Pd2Al (space group Pnma), Pt substituting for Pd (site 2 of 2), 1 in 16 | r2SCAN meta-GGA | energy of substitution -0.25 eV